[PBEsol] BaAl2ZrO6 (P21/m), external pressure of 6 GPa: distance from O to its farthest first-shell neighbor = 1.870 angstrom, relative volume variation = -6.419 %
[PBE] ordered Ge0.5Si0.5O2 (Cmmm), -2% [100] uniaxial strain: distance from O to its farthest first-shell neighbor = 1.945 angstrom, avg. transverse strain εT = 0.255 %
[PBE] Sr2WO5 (Pnma), biaxial ε∥ = +1%, (001) plane: distance from O to its farthest first-shell neighbor = 2.095 angstrom, strain along the (001) plane normal = -0.783 %
[PBE] ScSn2BiO6 (Imm2), external pressure of 6 GPa: distance from O to its farthest first-shell neighbor = 2.201 angstrom, relative volume variation = -7.461 %
[PBEsol] ordered Ge0.25Si0.75O2 (C2), biaxial ε∥ = +2%, (001) plane: distance from O to its farthest first-shell neighbor = 1.762 angstrom, strain along the (001) plane normal = 0.151 %
[PBEsol] MgSO4 (Cmcm), +2.4% uniaxial strain along [010]: distance from O to its farthest first-shell neighbor = 1.508 angstrom, avg. transverse strain εT = -0.416 %
[PBEsol] GdTaO4 (P2/c), +2% biaxial strain in the (001) plane: distance from O to its farthest first-shell neighbor = 1.999 angstrom, strain along the (001) plane normal = -1.383 %
[rev-vdW-DF2] Sn5O6 (P21/c), +1.2% [001] uniaxial strain: distance from O to its farthest first-shell neighbor = 2.152 angstrom, avg. transverse strain εT = -0.417 %
[PBE+D3(BJ)] CdSnZn2O4 (Imm2): distance from O to its farthest first-shell neighbor = 2.256 angstrom
[PBE] ordered Hf0.75Zr0.25O2 (Pmm2), +2% [010] uniaxial strain: distance from O to its farthest first-shell neighbor = 2.098 angstrom, avg. transverse strain εT = -0.650 %
[PBEsol] Rb2WO4 (C2/m), biaxial ε∥ = +1.5%, (001) plane: distance from O to its farthest first-shell neighbor = 1.785 angstrom, strain along the (001) plane normal = -0.685 %
[PBE] ordered Hf0.25Ti0.75O2 (Immm): distance from O to its farthest first-shell neighbor = 2.080 angstrom
[PBE] SiO2 (C2), biaxial ε∥ = -2%, (001) plane: distance from O to its farthest first-shell neighbor = 1.647 angstrom, strain along the (001) plane normal = 1.509 %
[PBE] Li2MnFeO4 (P2), -1.5% biaxial strain in (001), no Poisson relaxation (remark: doubtful): distance from O to its farthest first-shell neighbor = 2.208 angstrom
[PBE] Pb2InNbO6 (Amm2), -2% biaxial strain in the (100) plane: distance from O to its farthest first-shell neighbor = 2.634 angstrom, strain along the (100) plane normal = 1.513 %
[PBE] beta-Li2SO4, -1% [010] uniaxial strain: distance from O to its farthest first-shell neighbor = 1.494 angstrom, avg. transverse strain εT = 0.326 %
[r2SCAN] Y2O3 (P21/m), biaxial ε∥ = -0.75%, (010) plane: distance from O to its farthest first-shell neighbor = 2.675 angstrom, strain along the (010) plane normal = 0.427 %
[PBE+D3(BJ)] Sn3ZnO4 (Pmm2), biaxial ε∥ = -2.25%, (001) plane: distance from O to its farthest first-shell neighbor = 2.227 angstrom, strain along the (001) plane normal = 0.692 %
[r2SCAN] Ti2SnO6 (C2), biaxial ε∥ = +1%, (001) plane: distance from O to its farthest first-shell neighbor = 1.943 angstrom, strain along the (001) plane normal = -0.083 %
[PBEsol] ζ-Nb2O5, +1.6% [010] uniaxial strain: distance from O to its farthest first-shell neighbor = 2.200 angstrom, avg. transverse strain εT = -0.419 %
[PBEsol] ordered SrHf0.5Zr0.5O3 (Pmm2), external pressure of 3 GPa: distance from O to its farthest first-shell neighbor = 2.111 angstrom, relative volume variation = -1.802 %
[PBEsol] GeSiN2O (Cc), biaxial ε∥ = +0.5%, (001) plane: distance from O to its farthest first-shell neighbor = 1.771 angstrom, strain along the (001) plane normal = -0.155 %
[r2SCAN] ordered Ba0.5Sr0.5ZrO3 (Cmcm), biaxial ε∥ = +0.8%, (001) plane: distance from O to its farthest first-shell neighbor = 2.123 angstrom, strain along the (001) plane normal = -0.522 %
[PBEsol] Pb2TiSnO6 (Pmm2), biaxial ε∥ = +1.2%, (001) plane: distance from O to its farthest first-shell neighbor = 2.097 angstrom, strain along the (001) plane normal = -1.349 %
[PBE] HfWO5 (Pm), -0.75% biaxial strain in the (100) plane: distance from O to its farthest first-shell neighbor = 2.184 angstrom, strain along the (100) plane normal = 0.453 %
[r2SCAN] HfZr2TiO8 (Cmm2): distance from O to its farthest first-shell neighbor = 2.117 angstrom
[PBE] SrHfO3 (Cmcm): distance from O to its farthest first-shell neighbor = 2.091 angstrom
[r2SCAN] MgZn2O3 (Imm2), external pressure of 10 GPa: distance from O to its farthest first-shell neighbor = 1.943 angstrom, relative volume variation = -5.958 %
[PBE] ordered Mg0.25Zn0.75O (Amm2), +2.25% [001] uniaxial strain: distance from O to its farthest first-shell neighbor = 2.055 angstrom, avg. transverse strain εT = -0.621 %
[PBEsol] CrMnO4 (Cmmm), at 15 GPa: distance from O to its farthest first-shell neighbor = 1.851 angstrom, relative volume variation = -5.164 %
[PBE] thortveitite-type Mg2As2O7, biaxial ε∥ = +3%, (010) plane: distance from O to its farthest first-shell neighbor = 1.749 angstrom, strain along the (010) plane normal = -2.669 %
[PBE] P2TeO8 (Pnnm), biaxial ε∥ = +4.5%, (001) plane: distance from O to its farthest first-shell neighbor = 1.620 angstrom, strain along the (001) plane normal = -1.686 %